Simulation summary

r2SCAN on r2SCAN+rVV10 geometries predicts that a slab model of the orthorhombic Pca21 Hf0.5Zr0.5O2 (101) surface (free-standing, 6 cation layers) (polar axis c, Hf and Zr in alternate planes, 1×2 cell, with 1 × (O²⁻ added on the positive face and O²⁻ taken off on the negative face) per 74 Å² cell) (remark: not checked against measurements; the bare film is only metastable) has an energy change ΔE on adding charges to the faces of the bare film, per pair (negative if exothermic) of -0.692 eV. PBEsol on r2SCAN+rVV10 geometries gives a free-standing (001) film of 6 cation layers cut from antipolar orthorhombic (Pbca) HfO2 (indexed on a 10.0 × 5.2 × 5.0 Å cell, with 2 H2O taken up on each face per 52 Å² cell) (remark: the same calculation in r2SCAN+rVV10 missed its lab check; the bare film is only metastable) an average adsorption energy E_ads per H2O molecule, referenced to the clean slab (negative if favourable) of -1.701 eV.